r2SCAN+rVV10 gives (111)-oriented polar orthorhombic Hf₀.₅Zr₀.₅O₂ (space group Pca2_1) between short-circuited (0001)-oriented ruthenium electrodes (6 cation planes thick, ordered alloy, hcp Ru strained to fit the film, abrupt single-domain model, polarization counted from cubic fluorite, with Hf in place of all the outermost cations at its top interface, polarized toward the top interface) (remark: not checked against measurements) a shift in the top-electrode electron injection barrier, referenced to the stoichiometric interface of -0.10 eV.